Computed values

| Crystal | Space group | System | Method | Longest center-to-vertex distance in the Fe coordination polyhedron [Å] | Volumetric strain [%] |
|---|---|---|---|---|---|
| MnFe3Pd3Ni | Pmm2 | at 4 GPa | r²SCAN | 2.841 | -2.173 |